Calculated properties

At the r²SCAN level, a Ge dangling bond with two Ge back bonds and one O back bond near the Ge(001)/Al2O3 interface after H addition (depth 0.8 Å in the Ge, upper (001) face against Al2O3, interface 1) (remark: one site in one model; a lower structure may be missing; not checked against measurements) shows an energy gained on binding H from an interstitial site 6.8 Å deep in the Ge (positive if bound), with E_F at the Ge valence-band maximum of 2.05 eV, a binding energy E_B (reference: H interstitial 6.8 Å into the Ge, E_F = (E_C + E_V)/2 in Ge, positive means bound) of 2.05 eV and an energy cost of moving the bound H to an interstitial site 6.8 Å into the Ge when the Fermi level lies at the Ge conduction band minimum (CBM) of 1.87 eV.